First-principles data

Formula	Symmetry	Case	Theory	Remark	Result	experiment
Nb6CoCu	Pm-3	on the lattice of Mo6CoCu	PBEsol	doubtful: the average over energy may be far from the value at the Fermi level itself, and can even change the other way	DOS near E_F (about ±0.2 eV) 0.900 states/eV per atom	-
Hg6S3SeTe2	No. 156	-	Stillinger-Weber (force field)	-	softest optical mode frequency at q = 0 (negative if unstable) 21.28 cm^-1	-
rubidium bromide	No. 221	-	HSE06@PBE	-	calculated smallest direct gap 5.825 eV	RbBr (NaCl structure, Fm-3m): band gap = 7.51 eV
Mo5W3N8	No. 164	-	r2SCAN	-	DOS near E_F (about ±0.4 eV) 0.353 states/eV per atom	-
NaCO2	P21/c	-1% uniaxial strain along [010]	WC	-	E_strained − E_unstrained 0.278 meV per atom; stress along the uniaxial loading direction (positive for tension) -0.743 GPa	-
ZnCoTe2	No. 115	(001) biaxial strain, ε = -1.5%	r2SCAN	-	calculated VBM–CBM gap 0.78 eV	-
In4CuEu	No. 63	-	PBE+U	-	magnetic moment per atom 0.00 μ_B/atom	-
B2 CoFe	No. 221	-	PW91	-	magnetic moment per atom 2.25 μ_B/atom	saturation moment per atom = 2.35 μB (CuZn type, 0 K, ordered state)